According to r2SCAN+SOC, PtCo2 (C2/m, #12) (spins parallel) has a highest spin magnetic moment among all atomic sites of 1.947 μ_B and a maximum on-site orbital magnetic moment (absolute value) of 0.064 μ_B. According to PBEsol, FeCs2BrF6 (I4/mmm, #139) (-2.4% uniaxial strain along [110]) has a highest spin magnetic moment among all atomic sites of 4.045 μ_B, a strain energy per atom of 2.084 meV per atom and an applied uniaxial stress (σ > 0 for tension) of -1.141 GPa. At the r²SCAN level, OsLiP2O6 (R3m, #160) shows a highest spin magnetic moment among all atomic sites of 2.005 μ_B. At the PBEsol level, GaCoNi2O6 (R3, #146) shows a highest spin magnetic moment among all atomic sites of 1.086 μ_B. According to MS2, CrCs4Se4 (I-42m, #121) has a highest spin magnetic moment among all atomic sites of 1.876 μ_B. At the r2SCAN-L level, NpO2 (Fm-3m, #225) shows a highest spin magnetic moment among all atomic sites of 2.996 μ_B. At the rVV10 level, C4H12Br4CuN2 (C2/c, #15) shows a highest spin magnetic moment among all atomic sites of 0.432 μ_B. According to PBEsol+SOC, CrGaF6 (R-3) has a highest spin magnetic moment among all atomic sites of 2.793 μ_B and a maximum on-site orbital magnetic moment (absolute value) of 0.040 μ_B.